Calculated properties

At the DFT-PBEsol level, ordered Nb0.5Ta0.5SiC2 (P3m1) (-0.8% axial strain in the [11-20] direction) shows a minimum optical phonon frequency ω_min at the Γ point (imaginary modes negative) of 73.46 1/cm.
According to DFT-HSE06, LaGe2 (I41/amd) (fixed LaSi2 cell) has a minimum optical phonon frequency ω_min at the Γ point (imaginary modes negative) of 67.09 1/cm.
At the DFT-r2SCAN level, rutile SnO2 (+1.5% isotropic strain within the (100) plane) shows a minimum optical phonon frequency ω_min at the Γ point (imaginary modes negative) of 129.6 1/cm.
According to PET-OMat-S (machine-learned potential), ScV2B6 (P6/mmm) has a minimum optical phonon frequency ω_min at the Γ point (imaginary modes negative) of 275.8 1/cm.
At the DFT-PBEsol level, VFeCoGa (F-43m) (+1.6% isotropic strain within the (001) plane) shows a minimum optical phonon frequency ω_min at the Γ point (imaginary modes negative) of 197.4 1/cm.
At the MACE-MPA-0+D3(BJ) (machine-learned potential) level, TaTe2H (R3m) shows a minimum optical phonon frequency ω_min at the Γ point (imaginary modes negative) of 102.2 1/cm.
According to DFT-r2SCAN, CsOsF6 (R-3) (+3% axial strain in the [1-100] direction) has a minimum optical phonon frequency ω_min at the Γ point (imaginary modes negative) of 55.61 1/cm.
At the DFT-PBEsol level, ZrMn2O6 (P-31m) (pressure: 5 GPa) (remark: not the ground state) shows a minimum optical phonon frequency ω_min at the Γ point (imaginary modes negative) of 201.0 1/cm.